Simulation summary

crystal & symmetry & system & functional & result \\
\hline
Al$_{2}$NiCo & Cm & in the PtNiAl$_{2}$ lattice & GGA-PBEsol & average DOS within approximately ±0.2 eV of the Fermi level 0.788 states/eV per atom; average Fermi velocity 2.652 10⁵ m/s; spin polarization near the Fermi level -26.19 %; largest on-site spin moment 0.486 μ_B; Drude plasma energy ħω_p averaged over directions 3.939 eV; directionally averaged resistivity–mean free path product 11.79 10⁻¹⁶ Ω m² \\
Cu$_{3}$LaB & Pm$\bar{3}$m & in the LaRh$_{3}$B lattice & r²SCAN & average DOS within approximately ±0.2 eV of the Fermi level 0.549 states/eV per atom \\
L12 TiCo3 & Pm-3m & +0.75% biaxial strain in the (001) plane & GGA-PBEsol & average DOS within approximately ±0.2 eV of the Fermi level 1.282 states/eV per atom; average Fermi velocity 2.313 10⁵ m/s; spin polarization near the Fermi level -49.45 %; largest on-site spin moment 1.027 μ_B; E$_{strain}$ 0.826 meV/atom; average in-plane stress (tensile positive) 1.787 GPa \\
Ti3S4Se2 & P3m1 & - & HSE06+D3(BJ) & average DOS within approximately ±0.2 eV of the Fermi level 0.098 states/eV per atom \\
Al$_{2}$Ga$_{3}$AsSb$_{4}$ & R3m & uniaxial [0001] strain of -2.4%, laterally clamped & rev-vdW-DF2 & average DOS within approximately ±0.2 eV of the Fermi level 0.049 states/eV per atom \\
InCu$_{3}$Ba & I4mm & - & r²SCAN & average DOS within approximately ±0.2 eV of the Fermi level 0.403 states/eV per atom \\
Ga2AlN2As & P3m1 & on the lattice of Ga2AlN2P & vdW-DF-cx & average DOS within approximately ±0.2 eV of the Fermi level 0.167 states/eV per atom \\
AlGa$_{2}$ZnCa & I$\bar{4}$m2 & under biaxial strain of +1.5% in the (001) plane & r2SCAN+SOC & average DOS within approximately ±0.2 eV of the Fermi level 0.207 states/eV per atom; E$_{strain}$ 3.688 meV/atom; average in-plane stress (tensile positive) 2.035 GPa \\